Formula & Symmetry & Case & Functional & Remark & Phonon thermal conductivity at 200 K [W m-1 K-1] & Phonon thermal conductivity at 400 K [W m-1 K-1] & Phonon thermal conductivity at 600 K [W m-1 K-1] \\
\hline
3C-carborundum & F$\bar{4}$3m & Fe atom occupying a Si lattice site, charge state -1, 5 unpaired electrons, free-carrier scattering neglected, defect concentration 1 × 10²⁰ cm⁻³ & PBEsol (partly with r2SCAN force constants) + T-matrix and Boltzmann transport & the same calculation in r2SCAN missed its lab check on dopants that give free carriers; the defect's scattering is probably a little low; leaves out scattering by the defect's spin or reorientation; may not be converged in the phonon mesh & 375 & 182 & 126 \\